Computed values

With MACE-MPA-0 (machine-learned potential), we obtain for the (100) face of Sc$_2$Pt$_5$Zn in Pbam (d$_{slab}$ = 8.3 Å) a surface formation energy of 1.8 J/m^2.

With TM, we obtain for the (100) surface of FeIr2Rh in I4/mmm (5.7 Å film) (remark: doubtful: it includes the strain energy of another functional's geometry) a surface formation energy of 3.3 J/m^2.

With DFT (PBEsol), we obtain for the (001) face of KAsF$_6$ (potassium hexafluoroarsenate) in C2/m (d$_{slab}$ = 4.2 Å) a surface formation energy of 0.0 J/m^2.

Calculations on the (110) face of Hf$_5$Mn$_4$Ga in P4/mmm (d$_{slab}$ = 4.5 Å) with MACE-MPA-0 (machine-learned potential) yield a surface formation energy of 1.7 J/m^2.

Calculations on the (110) face of Li$_2$CdTl in F$\bar{4}$3m (d$_{slab}$ = 7.1 Å) with DFT-LDA (remark: doubtful: it includes the strain energy of another functional's geometry) yield a surface formation energy of 0.9 J/m^2.

Calculations on the (100) face of B$_3$N$_2$P in I$\bar{4}$m2 (d$_{slab}$ = 4.2 Å) with r²SCAN+D3(BJ)-ATM yield a surface formation energy of 1.9 J/m^2.

Calculations on the (010) face of AgCdGaTe$_3$ in Cm (d$_{slab}$ = 6.7 Å) with rMS-RPBEl (remark: doubtful: it includes the strain energy of another functional's geometry) yield a surface formation energy of 0.1 J/m^2.

Calculations on the (010) face of HfRuSi in Pnma (d$_{slab}$ = 8.1 Å) with r2SCAN meta-GGA yield a surface formation energy of 2.7 J/m^2.

With HSE06 hybrid DFT, we obtain for the (11$\bar{2}$0) face of La$_2$PdNiSb$_2$ in P$\bar{6}$m2 (d$_{slab}$ = 4.5 Å) (remark: doubtful: it includes the strain energy of another functional's geometry) a surface formation energy of 1.0 J/m^2.

With HSE06 hybrid DFT, we obtain for the (100) face of La$_2$Ir$_2$Ni in Immm (d$_{slab}$ = 6.4 Å) (remark: doubtful: it includes the strain energy of another functional's geometry) a surface formation energy of 1.3 J/m^2.

With WC, we obtain for the (101) face of CrIr in P4/mmm (d$_{slab}$ = 10.7 Å) (remark: doubtful: it includes the strain energy of another functional's geometry) a surface formation energy of 2.7 J/m^2.

With HSE06 hybrid DFT, we obtain for the (010) face of Sc$_4$BBr$_3$Cl$_2$ in C2/m (d$_{slab}$ = 7.2 Å) (remark: doubtful: it includes the strain energy of another functional's geometry) a surface formation energy of 0.9 J/m^2.